Computed values

Formula; Space group; Case; Theory; Result
orthorhombic Li3Pd4Sn11; Amm2; -; r²SCAN; electrical resistivity at 300 K 41.6 μΩ cm
tetragonal MgHg2CdS4; I-42m; temperature: 300; Boltzmann equation in the hybrid HSE06; "mean phonon thermal conductivity at 300 K from Boltzmann transport with the HSE06 hybrid functional 1.87 W m⁻¹ K⁻¹; lowest directional lattice thermal conductivity at 300 K from the Boltzmann transport equation with HSE06 1.46 W m⁻¹ K⁻¹; max-to-min anisotropy ratio of the phonon thermal conductivity at 300 K from HSE06 BTE calculations 1.43; average fractional linewidth Γ/ω at T = 300 K from the HSE06 phonon BTE 2.61 %; relative coherence contribution to the lattice thermal conductivity at 300 K (BTE, HSE06) 6.14 %"
tetragonal Rb2VF4; I4/mmm; -; r²SCAN; "shear modulus G 22.7 GPa; Young's modulus 59 GPa"
tetragonal Au4SnO4; P42/n; -; AMSET without the carriers' screening of phonons (r2SCAN's bands fitted to HSE06's, with spin-orbit coupling); "fraction of hole scattering due to polar phonons in the pure crystal at 600 K 81 %; AMSET p-type PF_best/PF_worst at 600 K and the optimal doping for the best axis 1.9; maximum p-type power factor along the best axis at 600 K from AMSET 8.9 μW/(cm K²); AMSET electrical conductivity at 600 K for a hole concentration of 10¹⁹ cm⁻³ 5 S/cm; hole drift mobility μ computed using AMSET at a carrier density of 10¹⁹ cm⁻³ and 600 K 3 cm² V⁻¹ s⁻¹"